DFT results

1. hexagonal WO3 [P6/mmm]: GGA-PBE (remark: doubtful: it includes the strain energy of another functional's geometry) ΔE relative to P4/ncc 29.97 meV atom⁻¹